Computed values

Compound  System  Theory  Remark  Maximum total electron ionization cross section σ_max [Å²]  Electron energy at the ionization cross section maximum [eV]
gaseous BH(NH2)  name: amidohydridoboron  binary-encounter-Bethe (BEB) theory on Hartree-Fock orbitals with an ωB97M-V threshold  not checked against measurements  5.01  70
gaseous Mn(MeCp)(CO)  name: carbonyl(methylcyclopentadienyl)manganese  binary-encounter-Bethe (BEB) theory on Hartree-Fock orbitals with an ωB97M-V threshold  not checked against measurements; Hartree-Fock's electronic state may differ from DFT's  18.7  80
gaseous ScCp2  name: bis(cyclopentadienyl)scandium  binary-encounter-Bethe (BEB) theory on Hartree-Fock orbitals with an ωB97M-V threshold  not checked against measurements; Hartree-Fock's electronic state may differ from DFT's  26.0  72
gaseous Co(CO)(NO)  name: carbonyl(nitrosyl)cobalt  binary-encounter-Bethe (BEB) theory on Hartree-Fock orbitals with an ωB97M-V threshold  not checked against measurements; its ionization threshold is unsure; Hartree-Fock's electronic state may differ from DFT's; spin-contaminated  8.09  104
gaseous Ti(MeCp)F3  name: trifluoro(methylcyclopentadienyl)titanium  binary-encounter-Bethe (BEB) theory on Hartree-Fock orbitals with an ωB97M-V threshold  not checked against measurements; Hartree-Fock's electronic state may differ from DFT's  17.2  92
gaseous MoCl3(PMe3)  name: trichloro(trimethylphosphine)molybdenum  binary-encounter-Bethe (BEB) theory on Hartree-Fock orbitals with an ωB97M-V threshold  not checked against measurements; Hartree-Fock's electronic state may differ from DFT's; a ground state's spin is unsure  25.4  72
gaseous FeOBr2  name: dibromooxoiron  binary-encounter-Bethe (BEB) theory on Hartree-Fock orbitals with an ωB97M-V threshold  not checked against measurements; its ionization threshold is unsure; Hartree-Fock's electronic state may differ from DFT's  11.2  71
gaseous [GaBr3]2  name: gallium tribromide dimer  binary-encounter-Bethe (BEB) theory on Hartree-Fock orbitals with an ωB97M-V threshold  not checked against measurements  26.4  66